{"formula": "Si", "sg": "Fd-3m", "case": "interstitial Ta at the Lomer edge dislocation, Burgers vector 1/2⟨110⟩, line along ⟨110⟩, glide plane (001), core structure: 5/7 ring, one defect per 15.4 Å of line", "xc": "r²SCAN", "remark": "the crystal between the cell's cores is strongly sheared", "distance from Ta to its nearest atom (in the bulk, charge 0) [Å]": 2.45, "Löwdin charge of Ta (in the bulk, charge 0) [e]": 0.03, "Hirshfeld moment of Ta (in the bulk, charge 0) [μB]": 0.33, "relaxation volume (in the bulk, charge 0) [Å³]": 6.5}